We ran LAK on r2SCAN geometries on an O atom (neighbours In at 2.05 Å (which has 5 O), In at 2.09 Å (6 O), In at 2.10 Å (4 O); 2.18 Å from the defect) at an O vacancy (charge +2; the missing O was bonded to 4 In; nearest metals In at 2.2 Å, In at 2.4 Å, In at 2.7 Å, In at 2.8 Å and In at 3.5 Å) in amorphous 10:1:1 indium-gallium-zinc oxide (remark: such values missed their lab check; a learned potential made the glass) and found that its quadrupole coupling C_Q of ¹⁷O is 5.95 MHz and its field-gradient asymmetry η is 0.47.
When an O atom (bonded to 3 In and 1 Ga; 3.52 Å from the defect) at an O vacancy holding one H (charge -1; as H on metal; the missing O was bonded to 2 In and 2 Ga; nearest metals Ga at 1.9 Å, In at 2.1 Å, In at 2.2 Å, Ga at 2.3 Å and Ga at 3.6 Å) in amorphous In-Ga mixed oxide with a molar In-to-Ga ratio of 1:1 is calculated with LAK on r2SCAN geometries (remark: such values missed their lab check; a learned potential made the glass; metals trap two of the electrons, and in HSE06 such forms are almost never as stable as charge +1), the quadrupole coupling C_Q of ¹⁷O is -3.28 MHz.
We ran LAK on r2SCAN geometries on an O atom (bonded to 1 In and 2 Ga at 1.84 to 2.15 Å) in amorphous In-Ga oxide (In:Ga = 1:5) (defect-free, quenched sample 7) (remark: such values missed their lab check; a learned potential made the glass) and found that its quadrupole coupling C_Q of ¹⁷O is 5.03 MHz.
When an O atom (of a hydroxyl; neighbours Ga at 1.95 Å (which has 4 O), In at 2.20 Å (5 O), In at 2.35 Å (6 O); H at 0.990 Å; 0.99 Å from the defect) at interstitial H (charge +1; as a hydroxyl; nearest metals Ga at 2.4 Å, In at 2.5 Å, In at 2.8 Å, In at 2.9 Å and In at 3.0 Å) in amorphous 3:2:1 indium-gallium-zinc oxide is calculated with DFT-r2SCAN (remark: such values missed their lab check; a learned potential made the glass; the sign means little, as η is near 1), the quadrupole coupling C_Q of ¹⁷O is -4.66 MHz and the field-gradient asymmetry η is 0.87.
We ran HSE06 on r2SCAN geometries on an O atom (bonded to 2 In and 2 Ga; 2.46 Å from the defect) at interstitial H (charge -1; as H on metal; nearest metals Ga at 1.9 Å, Ga at 2.0 Å, In at 2.0 Å, Zn at 2.6 Å and In at 3.3 Å) in amorphous In-Ga-Zn oxide (In:Ga:Zn = 2:3:1) (remark: such values missed their lab check; a learned potential made the glass; usually not the lowest form at this charge) and found that its quadrupole coupling C_Q of ¹⁷O is -3.43 MHz.
We ran HSE06 on r2SCAN geometries on an O atom (bonded to 1 In, 2 Ga and 1 Zn; 3.72 Å from the defect) at interstitial H (charge -1; as a hydroxyl; nearest metals Zn at 2.5 Å, Ga at 2.5 Å, Zn at 2.5 Å, Ga at 2.7 Å and Zn at 3.0 Å) in amorphous 1:3:6 indium-gallium-zinc oxide (remark: such values missed their lab check; a learned potential made the glass; metals trap two of the electrons, and in HSE06 such forms are almost never as stable as charge +1; includes a lasting rearrangement of the glass; the sign means little, as η is near 1) and found that its quadrupole coupling C_Q of ¹⁷O is 3.73 MHz.
When an O atom (bonded to 2 In, 1 Ga and 1 Zn; 2.94 Å from the defect) at an O vacancy with one H 2.3 Å away (charge -1; as H on metal; the missing O was bonded to 3 In and 1 Ga; the metals nearest to the vacant site are In at 1.9 Å, In at 1.9 Å, Ga at 2.1 Å, In at 2.6 Å and Ga at 3.6 Å) in InGaZnO4 (amorphous) is calculated with LAK on r2SCAN geometries (remark: such values missed their lab check; a learned potential made the glass; it may ionize in a larger cell; metals trap two of the electrons, and in HSE06 such forms are almost never as stable as charge +1), the quadrupole coupling C_Q of ¹⁷O is 3.48 MHz.
We ran r2SCAN with semicore states on an O atom (bonded to 1 In and 3 Zn at 1.96 to 2.22 Å) in amorphous In-Zn mixed oxide with a molar In-to-Zn ratio of 1:5 (defect-free, melt-quenched sample 6) (remark: such values missed their lab check; a learned potential made the glass) and found that its quadrupole coupling C_Q of ¹⁷O is 2.75 MHz.
When an O atom (bonded to 1 In and 3 Zn; 3.37 Å from the defect) at an O vacancy (charge +2; the missing O was bonded to 1 In and 3 Zn; nearest metals Zn at 2.0 Å, Zn at 2.1 Å, Zn at 2.5 Å, In at 2.8 Å and In at 2.9 Å) in amorphous In-Zn mixed oxide with a molar In-to-Zn ratio of 1:2 is calculated with DFT-r2SCAN (remark: such values missed their lab check; a learned potential made the glass; includes a lasting rearrangement of the glass), the quadrupole coupling C_Q of ¹⁷O is -2.99 MHz and the field-gradient asymmetry η is 0.68.
We ran DFT-r2SCAN on an O atom (bonded to 4 Zn; 2.91 Å from the defect) at interstitial H (charge -1; as a hydroxyl; nearest metals Zn at 2.5 Å, In at 2.5 Å, Zn at 2.6 Å, In at 2.7 Å and Zn at 2.7 Å) in amorphous In-Zn mixed oxide with a molar In-to-Zn ratio of 1:3 (remark: such values missed their lab check; a learned potential made the glass; it may ionize in a larger cell; metals trap two of the electrons, and in HSE06 such forms are almost never as stable as charge +1) and found that its quadrupole coupling C_Q of ¹⁷O is 2.74 MHz and its field-gradient asymmetry η is 0.16.
We ran HSE06 on r2SCAN geometries on an O atom (bonded to 2 In and 2 Zn; 2.90 Å from the defect) at two interstitial H from a split H2 (charge 0; as one H on metal and a hydroxyl; the metals nearest to either H are Zn at 1.7 Å, Zn at 1.8 Å, Zn at 2.2 Å, In at 2.6 Å and In at 2.8 Å) in amorphous 2:1:3 indium-gallium-zinc oxide (remark: such values missed their lab check; a learned potential made the glass) and found that its quadrupole coupling C_Q of ¹⁷O is 1.29 MHz.
When an O atom (bonded to 2 Ga and 1 Zn; 3.88 Å from the defect) at an O vacancy holding one H (charge -1; as H on metal; the missing O was bonded to 2 In, 1 Ga and 1 Zn; nearest metals Zn at 1.9 Å, In at 2.3 Å, In at 2.3 Å, Ga at 2.5 Å and In at 3.4 Å) in amorphous 1:2:1 indium-gallium-zinc oxide is calculated with DFT-r2SCAN (remark: such values missed their lab check; a learned potential made the glass; it may ionize in a larger cell; metals trap two of the electrons, and in HSE06 such forms are almost never as stable as charge +1), the quadrupole coupling C_Q of ¹⁷O is 4.88 MHz and the field-gradient asymmetry η is 0.40.